Computed values

Fe2AsCl (space group P4mm) by DFT-PBEsol => D(E) averaged from about 0.2 eV below to about 0.2 eV above E_F 0.473 states/eV per atom, mean magnitude of the group velocity on the Fermi surface 3.161 10⁵ m/s, degree of spin polarisation around E_F 26.57 %, maximum atom-resolved spin moment 2.247 μB